compound; case; method; remark; reaction enthalpy at 298 K [eV]
reaction Cu(hfac)(vtms)(g) + 2 Al(CH3CH(CH2)CH3)3(g) → CuAl2(s) + vtms(g) + 19/8 CH3C(CH2)CH3(g) + 13/2 CH2CCH2(g) + 2 H2O(g) + 6 HF(g); hfac: hexafluoroacetylacetonate, vtms: vinyltrimethylsilane, SiC5H12; ωB97M-V with measured sublimation enthalpies and rev-vdW-DF2's formation energy of the solid; this method missed its lab check; 11.99
reaction 1/2 [ScCl3]2(g) + 5/6 Si3H8(g) → ScSi(s) + 3/2 SiCl2(g) + 10/3 H2(g); -; ωB97M(2) with measured sublimation enthalpies and rev-vdW-DF2's formation energy of the solid; the same calculation in ωB97M-V missed its lab check; 2.94
reaction Co(tmeda)Cl2(g) + H2O(g) → Co(s) + tmeda(g) + 1/2 O2(g) + 2 HCl(g); tmeda: tetramethylethylenediamine; ωB97M(2) with measured sublimation enthalpies; the same calculation in ωB97M-V missed its lab check; 4.01
reaction Ru(hfac)2(CO)2(g) + 17 H2(g) → Ru(s) + 6 CO(g) + 6 CH4(g) + 12 HF(g); hfac: hexafluoroacetylacetonate; ωB97M-V with measured sublimation enthalpies; this method missed its lab check; -8.56
reaction CoCp(CO)2(g) + 2 Si2Cl6(g) + 5/2 H2(g) → CoSi(s) + 3 SiCl4(g) + CH3CH2CH3(g) + C2H2(g) + 2 CO(g); -; ωB97M-V with measured sublimation enthalpies and rev-vdW-DF2's formation energy of the solid; this method missed its lab check; -1.87
reaction TiI4(g) + Si3H8(g) → TiSi2(s) + SiI4(g) + 4 H2(g); -; CCSD(T) with measured sublimation enthalpies and rev-vdW-DF2's formation energy of the solid; -; -1.04
reaction Cu(hfac)2(g) + SiH(CH3)3(g) → Cu(s) + Si(CH3)3(OC(CF3)(CHC(CF3)(O)))(g) + Hhfac(g); Hhfac: hexafluoroacetylacetone (enol), hfac: hexafluoroacetylacetonate; ωB97M(2) with measured sublimation enthalpies; the same calculation in ωB97M-V missed its lab check; -1.46
net process consuming one NiCl2(g) and 1/4 Si2H6(g) and releasing 1/2 SiCl4(g) and 3/4 H2(g) per atom of solid Ni deposited; -; CCSD(T) with measured sublimation enthalpies; -; -2.80
overall reaction MoCl4(g) + 8 SiH2I2(g) = MoSi2(s) + 4 SiI4(g) + 2 SiCl2(g) + 8 H2(g); -; ωB97M-V with measured sublimation enthalpies and rev-vdW-DF2's formation energy of the solid; this method missed its lab check; -2.35
the reaction 7 Al(CH3CH(CH2)CH3)3(g) + RuF5(g) → RuAl2(s) + 5 Al(CH3CH(CH2)CH3)2F(g) + 11 CH3C(CH2)CH3(g) + 11/2 H2(g); -; ωB97M(2) with measured sublimation enthalpies and rev-vdW-DF2's formation energy of the solid; the same calculation in ωB97M-V missed its lab check; -7.18
5 TiCl4(g) + 32 SiHCl3(g) → Ti5Si3(s) + 29 SiCl4(g) + 16 H2(g); -; ωB97M-V with measured sublimation enthalpies and rev-vdW-DF2's formation energy of the solid; this method missed its lab check; -3.28
reaction Co(acac)3(g) + 2 SiH3N(CH3)2(g) → CoSi2(s) + 9/5 CH2CCCCH2(g) + 2 CH3NCH2(g) + 6 CO(g) + 109/10 H2(g); acac: acetylacetonate; ωB97M-V with measured sublimation enthalpies and rev-vdW-DF2's formation energy of the solid; this method missed its lab check; 14.96
reaction Ir(CH2CHCH2)(CO)3(g) + 7/2 H2(g) → Ir(s) + 3 CO(g) + 3 CH4(g); -; ωB97M(2) with measured sublimation enthalpies; the same calculation in ωB97M-V missed its lab check; -1.24
reaction MoCp2Cl2(g) + CH3OH(g) → Mo(s) + 2 CpH(g) + CO(g) + 2 HCl(g); -; ωB97M(2) with measured sublimation enthalpies; the same calculation in ωB97M-V missed its lab check; 2.19
reaction W(C6H6)2(g) + 12/17 (CH3)3CNH2(g) → W(s) + 42/17 chd(g) + 6/17 N2(g); chd: 1,3-cyclohexadiene; ωB97M-V with measured sublimation enthalpies; this method missed its lab check; -0.85
5 MoOCl4(g) + 3 SiCl4(g) + 21 H2(g) → Mo5Si3(s) + 32 HCl(g) + 5 H2O(g); -; CCSD(T) with measured sublimation enthalpies and rev-vdW-DF2's formation energy of the solid; -; 1.03